Simulation summary

| compound | functional | remark | d_NN(Ru) at the step foot [Å] | Bader charge at the step's foot [e] | Hirshfeld spin moment, absolute value, at the step's foot [Bohr magnetons] |
|---|---|---|---|---|---|
| isolated Ru adatom at the A step of stepped Ru(0001), the step having a square microfacet and Ni in every third edge site | PBEsol | functionals disagree on its spin; the added element's arrangement is assumed | 2.44 | -0.04 | 0.00 |